First-principles data

We ran r²SCAN on In₂Ga₂P₃As in Amm2, no. 38 and found that its direction-averaged hole mass m_h (harmonic mean) is 0.173 m0.
We ran GGA-PBEsol on SnS₂ (stannic sulfide) in Fdd2, no. 43 and found that its direction-averaged hole mass m_h (harmonic mean) is 0.549 m0.
We ran r²SCAN on Y₂VPO₈ in I4̄m2, no. 119 and found that its direction-averaged hole mass m_h (harmonic mean) is 4.457 m0.
When Al2PAs in Pmn21 is calculated with GGA-PBE (remark: doubtful), the direction-averaged hole mass m_h (harmonic mean) is 0.455 m0.
We ran WC on HgZrS₃ in R3̄c, no. 167 and found that its direction-averaged hole mass m_h (harmonic mean) is 0.536 m0.
We ran GGA-PBE on TiSn₂SiO₈ in P3m1, no. 156 and found that its direction-averaged hole mass m_h (harmonic mean) is 3.060 m0.
When In₃AlGa₄As₈ in Pm, no. 6 is calculated with GGA-PBEsol, the direction-averaged hole mass m_h (harmonic mean) is 0.060 m0.
We ran PBE+D3(BJ) on GeAsSe in Pnna (remark: doubtful) and found that its direction-averaged hole mass m_h (harmonic mean) is 0.670 m0.
We ran RPBE+D3 on InGaAlP₃ in P3m1, no. 156 and found that its direction-averaged hole mass m_h (harmonic mean) is 0.249 m0.
When NaAgPdH4 in I-4m2 is calculated with r²SCAN, the direction-averaged hole mass m_h (harmonic mean) is 0.857 m0.
We ran PBE+D3 on Hg₂Al₃InSe₈ in C2, no. 5 and found that its direction-averaged hole mass m_h (harmonic mean) is 0.317 m0.
We ran GGA-PBE on B2NP in R3m (remark: doubtful: the gap is so narrow that the bands may be inverted) and found that its direction-averaged hole mass m_h (harmonic mean) is 0.302 m0.
When MgZn2Cd3O6 in C2 is calculated with GGA-PBEsol (remark: doubtful: the gap is so narrow that the bands may be inverted), the direction-averaged hole mass m_h (harmonic mean) is 0.215 m0.
We ran GGA-PBE on ordered In₀.₅Ga₀.₅N in Pmc2₁, no. 26 and found that its direction-averaged hole mass m_h (harmonic mean) is 0.143 m0.
We ran GGA-PBEsol on PbGeSi₄N₈ in Pm, no. 6 (remark: doubtful) and found that its direction-averaged hole mass m_h (harmonic mean) is 2.671 m0.
We ran GGA-PBEsol on Sn₂Ge₃S₂Te₃ in Cm, no. 8 (remark: doubtful: the gap is so narrow that the bands may be inverted) and found that its direction-averaged hole mass m_h (harmonic mean) is 0.104 m0.